First-principles data

r2SCAN run on K2GeSi (space group C2/c, monoclinic) finished: V/N = 31.9 Å^3/atom
r2SCAN+rVV10 run on EuCuScS3 (space group Cmcm, orthorhombic) finished: V/N = 19.2 Å^3/atom